{"formula": "model 2 of an O vacancy with added 2 F near the a-SiO2/a-InGaZnO4 interface", "case": "0.5 Å into the a-InGaZnO4 from interface 1", "xc": "DFT (r2SCAN)", "remark": "one site in one model; includes a wider rearrangement of the stack; a lower structure may be missing; not checked against measurements", "binding energy (positive if bound) relative to 2 free F atoms (Fermi level at the VBM of amorphous InGaZnO4) [eV]": 7.28, "binding energy (positive if bound) relative to 2 free F atoms (Fermi level at mid-gap of amorphous InGaZnO4) [eV]": 8.79, "binding energy (positive if bound) relative to 2 free F atoms (Fermi level at the CBM of amorphous InGaZnO4) [eV]": 10.30}